PET-MAD-S 1.6 (machine-learned potential) run on MgCdZnS3 [P3m1] finished: compression modulus = 86 GPa